First-principles data

Crystal, Case, Method, Remark, Net Bader charge on the adsorbate [e], Work function change on adsorption [eV], Highest harmonic wavenumber of the adsorbate [cm-1]
"Al(CH3)2Cl/Al3Ta(110) (Al termination, CH3 precoverage 8.6 nm⁻²)", 1.4 nm² of surface per periodic cell, rev-vdW-DF2, the layer has a lower arrangement that the search missed, -0.01, 0.33, 3019